Computed values

- ordered Al0.75Ga0.25SI [#8]: rVV10 formation energy -1.1 eV per atom